DFT results

crystal; method; remark; log10 rate constant (upper bound, cm3 molecule-1 s-1, 100 °C, high-P limit); log10 rate constant (upper bound, cm3 molecule-1 s-1, 200 °C, high-P limit); log10 rate constant (upper bound, cm3 molecule-1 s-1, 300 °C, high-P limit); log10 rate constant (upper bound, cm3 molecule-1 s-1, 400 °C, high-P limit)
the gas-phase oxidative addition Ni(CO)3 + SiH2Cl2 → NiH(SiHCl2)(CO)3; collision-limit rate theory on CCSD(T)//ωB97X-D3(BJ); "the same calculation in ωB97M-V missed its lab check on rates; no saddle was found, and the real rate may be far lower; may be far slower at low pressure; the bond is only partly broken in the product"; -9.6; -9.7; -10.1; -10.6
formation of Cu(SiH₂Cl) from CuCl and SiH₂ via gas-phase insertion; collision theory for hard spheres 5 Å across; "not checked against measurements; no saddle was found, and the real rate may be far lower; may be far slower at low pressure"; -9.3; -9.3; -9.2; -9.2